Computed values

According to DFT (PBE), the (11-20) PtCs2Cl3I3 surface [R3m, no. 160] (16.1 Å thick film) has a surface energy σ of 0.06 J m-2.

According to PW91, the (010) RuWO4 surface [Cmmm, no. 65] (10.3 Å thick film) has a surface energy σ of 1.02 J m-2.

According to RPBE, the (010) ordered NiGe0.5Si0.5 surface [Pmc21, no. 26] (5.7 Å thick film) (remark: doubtful: it includes the strain energy of another functional's geometry) has a surface energy σ of 1.84 J m-2.

According to DFT (PBEsol), the (11-20) GePb3C3Sn surface [P3m1, no. 156] (3.9 Å thick film) has a surface energy σ of 0.72 J m-2.

At the DFT (PBEsol) level, the (11-20) surface of rhombohedral BiAlO3 [R3c] (10.7 Å film) shows a surface energy σ of 1.35 J m-2.

At the DFT (PBE) level, the (110) Heusler Ni2MnSb surface [Fm-3m, no. 225] (6.3 Å thick film) (remark: doubtful: it includes the strain energy of another functional's geometry) shows a surface energy σ of 0.93 J m-2.

At the SCAN level, the (010) surface of MgZn2S3 [Cm] (11.5 Å film) (remark: doubtful: it includes the strain energy of another functional's geometry) shows a surface energy σ of 0.62 J m-2.

According to DFT (PBEsol), the (001) Al4GeO8 surface [C2/m, no. 12] (7.6 Å thick film) has a surface energy σ of 1.51 J m-2.

According to SevenNet-0 (machine-learned potential), the (10-10) InSc2N3 surface [P-3m1, no. 164] (8.4 Å thick film) has a surface energy σ of 2.17 J m-2.

According to PET-OMAD-S+D3(BJ) (machine-learned potential), the (11-20) CaKCO3F surface [P-6m2, no. 187] (12.9 Å thick film) has a surface energy σ of 0.68 J m-2.

At the MACE-MPA-0 (machine-learned potential) level, the (101) AlTh2 surface [I4/mcm, no. 140] (6.7 Å thick film) shows a surface energy σ of 1.12 J m-2.

According to r2SCAN meta-GGA, the (100) Rh2LaAs2 surface [P4/nmm, no. 129] (8.7 Å thick film) (remark: doubtful: it includes the strain energy of another functional's geometry) has a surface energy σ of 1.00 J m-2.

According to PET-OMat-S (machine-learned potential), the (110) Al2RhOs surface [Fm-3m, no. 225] (4.2 Å thick film) has a surface energy σ of 2.24 J m-2.

According to DFT-LDA, the (110) surface of HfTi2 [C2/m] (5.7 Å film) has a surface energy σ of 2.12 J m-2.

According to DFT (PBEsol), the (11-20) NiCoSi4 surface [R-3m, no. 166] (3.8 Å thick film) has a surface energy σ of 1.75 J m-2.

At the DFT (PBEsol) level, the (11-20) CuNiSb2 surface [P-3m1, no. 164] (6.1 Å thick film) shows a surface energy σ of 1.03 J m-2.